Computed values

| Crystal | Symmetry | System | Theory | Remark | Result |
|---|---|---|---|---|---|
| Na2TaBiO6 | R3 | - | DFT-PBEsol | - | formation energy -1.9 eV atom⁻¹ |
| LiH3Si2O6 | Fdd2 | - | DFT-PBEsol | - | Debye temperature from elastic constants 540.7 K |
| Ba3Ga4Si2 | C2/m | - | DFT-HSE06 | - | average DOS within approximately ±0.2 eV of the Fermi level 0.350 states/eV per atom |
| K3ScTa2O9 | P-3m1 | neutral tantalum-site vacancy, 30-atom host supercell, chemical potentials taken from the elemental phases | DFT-r2SCAN | - | defect formation enthalpy ΔHf 18.8 eV |
| ScHfSn | - | (100) film, about 8 Å thick ({110} on the underlying tetragonal axes), with Zr for the outermost Sc | DFT-PBEsol | - | theoretical energy band gap 0.0 eV |
| Fe2Co2PtNi3 | Pmm2 | neutral Co vacancy (next to 2 Co, 4 Fe, 4 Ni and 2 Pt), 32-atom cell | DFT-r2SCAN | - | average nearest-neighbor outward relaxation at the defect site -0.023 Å; largest host-atom relaxation distance 0.076 Å |
| CsNaTiO3 | Cmcm | P substituting for O (6-fold site), 1 in 18 | DFT-PBEsol | doubtful: it relaxed to a cell whose proportions differ from the given one's by over 8% | theoretical width of the largest electronic gap close to EF 1.625 eV; theoretical gap between the highest occupied and lowest unoccupied levels 0.317 eV |
| Zr3CoGe2 | Pnma | (100) facet, film thickness 5.3 Å | DFT-r2SCAN | - | average nearest-neighbour interatomic distance 2.529 Å; vertical distance between the film's topmost and bottommost nuclei 5.257 Å; minimum atomic pair distance r_min 2.382 Å |
| Hf6FeTe2 | P31m | phosphorus-for-tellurium substitution, sublattice concentration 1/6 | PBEsol+DMFT | - | largest lasting magnetic moment of any d shell in the paramagnetic regime 0.206 Bohr magnetons; largest instantaneous d-shell magnetic moment 1.752 Bohr magnetons |
| RaWF6 | R-3m | (11-20) surface, 11.4 Å film | DFT-r2SCAN | doubtful: the smearing may have much effect on the result | E_vac − E_CBM 3.7 eV |
| A15 V3Pd | - | zinc-for-vanadium substitution, sublattice concentration 1/24 | DFT-r2SCAN | - | lattice constant a 4.781 Å; average distance from the impurity site to the 14 nearest atoms 2.788 Å; change in cell volume per atom -0.005 % |
| Hf2Zr2N3 | C2/m | (110) facet, film thickness 9.2 Å | DFT-r2SCAN | - | theoretical energy band gap 0.0 eV |